First-principles data

Within harmonic transition-state theory on optB88-vdW//rev-vdW-DF2, Si₃H₈(ad) → SiH₃SiHSiH₃(ad) + H(ad) on Co/Si-terminated CoSi(100) precovered with 8.5 × 10¹⁴ Cl atoms/cm² (slab area 1.17 × 10⁻¹⁴ cm² per cell) (remark: the same calculation in rev-vdW-DF2 missed its lab check on clean surfaces' barriers; the surface itself rearranges; the layer rearranges into a higher form than its reference, and a lower one may exist; the barrier may be too low, as DFT didn't follow the whole path) is found to have a log10 of the reverse rate coefficient in s⁻¹ per surface site at 300 °C, for unit coverages of the reacting species of 7.2 and a decadic logarithm of the reactive sticking coefficient at 300 °C in the absence of blocking by the layer of -16.4.
Within harmonic transition-state theory on optB88-vdW//rev-vdW-DF2, the reaction SiH₄* + Cl* → SiH₃* + HCl* on Ir(111) precovered with 7.8 Cl per nm² (slab area 1.03 × 10⁻¹⁴ cm² per cell) (remark: the same calculation in rev-vdW-DF2 missed its lab check on clean surfaces' barriers; a bond is so stretched that an adsorbate may be little more than its pieces; the layer rearranges into a higher form than its reference, and a lower one may exist; an adsorbed state may be short-lived; the search may have missed a lower arrangement of the layer; only an estimate, as no saddle converged) is found to have a log10 of the reverse rate coefficient in s⁻¹ per surface site at 300 °C, for unit coverages of the reacting species of 4.7.
Within harmonic transition-state theory on rev-vdW-DF2, the NH₃* + O* → NH₂* + OH* step on the (001) facet of the η2 phase of CuAl with Al/Cu termination, Miller indices referred to axes b < c < a (remark: this method missed its lab check on barriers) is found to have a log10 of the reverse rate coefficient in s⁻¹ per surface site at 300 °C, for unit coverages of the reacting species of 10.8.
Within harmonic transition-state theory on RPBE//rev-vdW-DF2, the elementary step *SiI₄ → *SiI₃ + *I on the Ni/Si-terminated (010) facet of NiSi in the cell setting with b < a < c (remark: an adsorbate has partly split; it probably has a faster way to split; an earlier saddle may be higher; a reactant or product has no intact minimum) is found to have a log10 of the reverse rate coefficient in s⁻¹ per surface site at 300 °C, for unit coverages of the reacting species of 9.4.
the reaction Pt(CH3)2(cod)* → Pt(cyclo[CH2CH2CHCHCH2CHCHCH])(CH3)2* + H* on Pt(111) (cod: 1,5-cyclooctadiene) was studied in harmonic transition-state theory on r²SCAN+rVV10//rev-vdW-DF2 (remark: the same calculation in rev-vdW-DF2 missed its lab check on barriers; an adsorbate's ring lies on the surface, and has nearly left its metal; it probably has a faster way to split), where its log10 of the reverse rate coefficient in s⁻¹ per surface site at 300 °C, for unit coverages of the reacting species equals 3.0.
acac* → CH₃C(O)CC(CH₃)O* + H* on Co/Si-terminated CoSi₂(110) (acac: acetylacetonate) was studied in harmonic transition-state theory on rev-vdW-DF2 (remark: this method missed its lab check on barriers; the surface itself rearranges), where its log10 of the reverse rate coefficient in s⁻¹ per surface site at 300 °C, for unit coverages of the reacting species equals 9.5.
the reaction Ru(Me-amd)* → Ru* + Me-amd* on Ru(10-15) precovered with 13.3 O per nm² (1.35 nm² cell, Me-amd: N,N'-dimethylacetamidinate) was studied in harmonic transition-state theory on rev-vdW-DF2 (remark: this method missed its lab check on clean surfaces' barriers; the layer rearranges into a higher form than its reference, and a lower one may exist; the search may have missed a lower arrangement of the layer; no saddle, and the path may rise further; may be too fast, as any rise to the separated fragments isn't counted), where its log10 of the reverse rate coefficient in s⁻¹ per surface site at 300 °C, for unit coverages of the reacting species equals 12.6.
the SiHCl₂–H bond-breaking step SiH₂Cl₂* → SiHCl₂* + H* on Si-terminated t-WSi₂(112) with 4.8 CH₃ nm⁻² preadsorbed (slab area 1.24 × 10⁻¹⁴ cm² per cell) was studied in harmonic transition-state theory on r²SCAN+rVV10//rev-vdW-DF2 (remark: the same calculation in rev-vdW-DF2 missed its lab check on clean surfaces' barriers; the surface itself rearranges; the layer rearranges into a higher form than its reference, and a lower one may exist; the saddle is mainly another motion than the bond's breaking), where its log10 of the reverse rate coefficient in s⁻¹ per surface site at 300 °C, for unit coverages of the reacting species equals 0.0.